{"compound": "amorphous InGaZnO4 generated with a cooling rate of 270 K/ps", "system": "In atom (bonded to 6 O; 2.21 Å from the defect) at an O vacancy holding one H (charge +1; as H on metal; the missing O was bonded to 1 In and 2 Zn; nearest metals Zn at 1.8 Å, In at 2.2 Å, Zn at 2.3 Å, In at 2.8 Å and Ga at 3.1 Å)", "method": "HSE06 on r2SCAN geometries", "remark": "such values missed their lab check, which had only other elements; a learned potential made the glass; includes a lasting rearrangement of the glass; the sign means little, as η is near 1", "C_Q(¹¹⁵In) [MHz]": -222}